Calculated properties

r2SCAN on HSE06 geometries gives V(Ga)-V(O) in monoclinic ZnGaInO₄ (P2/m, #10) (Ga and Zn ordered in rows, charge 0, spin 1/2, on the O site with 2 Ga and 2 Zn at a mean 1.99 Å, about C1 symmetry, nucleus: Zn with 4 O at 1.96 to 1.99 Å, 1.99 Å from the atom with the most spin) (remark: the isotropic part lacks core polarization) an isotropic part of the zinc-67 hyperfine coupling of -17.5 MHz and an axial component (A∥ − A_iso)/2 of the ⁶⁷Zn hyperfine tensor of -2.14 MHz.